Computed values

Q: What does r2SCAN+SOC give for n-type carriers in orthorhombic barium disilicide (remark: The undoped crystal's own electrons and holes change the coefficient by 10 μV/K or more up to 10¹⁸ per cm³ at 900 K, and the second set's often at heavier doping and lower temperature too. Those values hang on the gap, and on giving electrons and holes the same relaxation time. r2SCAN usually makes a gap too narrow. HSE06 gives these bands a gap of 1.28 eV)?
A: The maximum PF/τ at 300 K is 15 ×10¹⁰ W/(m K² s), the maximum PF/τ at 600 K is 35 ×10¹⁰ W/(m K² s) and the maximum PF/τ at 900 K is 46 ×10¹⁰ W/(m K² s).

Task: estimate the HSE06+SOC result for n-type carriers in triclinic C6H6KNaO7 (P-1) (remark: The electrons are so heavy that they may hop rather than move in bands, which the calculation assumes).
Answer: maximum PF/τ at 300 K 3.6 ×10¹⁰ W/(m K² s), maximum PF/τ at 600 K 4.3 ×10¹⁰ W/(m K² s) and maximum PF/τ at 900 K 5.1 ×10¹⁰ W/(m K² s)